DFT results

## rhombohedral zinc sulfide (ZnS) (R3m), neutral point defect V_{S} (site 3 of 4), 32-atom simulation cell, Zn-rich chemical potentials
PBEsol results
ΔE_f: 2.07 eV

## ZrTaC2 (R-3m), neutral Ta vacancy, 28-atom cell, from the pure elements
r²SCAN results
ΔE_f: 6.35 eV

## trigonal ordered Ge0.625Si0.375 (P3m1), neutral point defect V_{Ge} (site 1 of 5), 32-atom simulation cell, Ge-rich chemical potentials
PBE results
remark: doubtful: it includes the strain energy of another functional's geometry
ΔE_f: 1.74 eV

## trigonal CdGa2O6Sn (P-3m1), neutral point defect Sn_{Ga}, 30-site supercell, all Δμ = 0 relative to the elemental phases
PBE results
remark: doubtful: it includes the strain energy of another functional's geometry
ΔE_f: 2.06 eV